{"formula": "MgRuP₂", "sg": "No. 160", "xc": "PW91", "density of states N(E) averaged over approximately E_F ± 0.2 eV [states/eV per atom]": 0.872, "average v_F [10⁵ m/s]": 3.349}
{"formula": "GaB3As2Sb2", "sg": "P3m1", "xc": "DFT-PBEsol", "density of states N(E) averaged over approximately E_F ± 0.2 eV [states/eV per atom]": 0.065}
{"formula": "ScZrRu₃Ni₃", "sg": "No. 115", "case": "at 7.5 GPa", "xc": "DFT (r2SCAN)", "density of states N(E) averaged over approximately E_F ± 0.2 eV [states/eV per atom]": 0.890}
{"formula": "MoIrGe₂", "sg": "No. 4", "xc": "DFT (r2SCAN)", "density of states N(E) averaged over approximately E_F ± 0.2 eV [states/eV per atom]": 0.604}
{"formula": "ZrPtSi₂", "sg": "No. 26", "case": "+2% uniaxial strain along [010], other dimensions held", "xc": "DFT-PBE", "density of states N(E) averaged over approximately E_F ± 0.2 eV [states/eV per atom]": 0.497}
{"formula": "Fe2CoPd", "sg": "Cmmm", "case": "+2% biaxial strain in the (010) plane", "xc": "DFT (LDA)", "density of states N(E) averaged over approximately E_F ± 0.2 eV [states/eV per atom]": 0.830, "spin polarization P close to the Fermi level [%]": -50.23, "largest local magnetic moment (spin contribution) [Bohr magnetons]": 2.703}
{"formula": "ordered W₀.₈₇₅Mo₀.₁₂₅", "sg": "No. 115", "case": "+2% uniaxial strain along [110], other dimensions held", "xc": "DFT (r2SCAN)", "remark": "doubtful", "density of states N(E) averaged over approximately E_F ± 0.2 eV [states/eV per atom]": 0.339}
{"formula": "CuAuTe", "sg": "No. 63", "xc": "optB88-vdW", "density of states N(E) averaged over approximately E_F ± 0.2 eV [states/eV per atom]": 0.229}
{"formula": "HfV3C4", "sg": "C2/m", "case": "on the lattice of HfTi3C4", "xc": "DFT (LDA)", "density of states N(E) averaged over approximately E_F ± 0.2 eV [states/eV per atom]": 0.567}
{"formula": "ordered Zr₀.₄Ti₀.₆N", "sg": "No. 12", "case": "+1.5% biaxial strain in the (001) plane", "xc": "DFT-PBE", "density of states N(E) averaged over approximately E_F ± 0.2 eV [states/eV per atom]": 0.435, "elastic strain energy [meV atom⁻¹]": 7.331, "average in-plane stress (σ_xx + σ_yy)/2 (tensile > 0) [GPa]": 7.263}
{"formula": "rock-salt LaAs", "sg": "Fm-3m", "case": "+1.5% uniaxial strain along [110], other dimensions held", "xc": "DFT-PBEsol", "remark": "doubtful", "density of states N(E) averaged over approximately E_F ± 0.2 eV [states/eV per atom]": 0.112}
{"formula": "ReMoO₆", "sg": "No. 123", "xc": "DFT-PBE", "density of states N(E) averaged over approximately E_F ± 0.2 eV [states/eV per atom]": 0.160}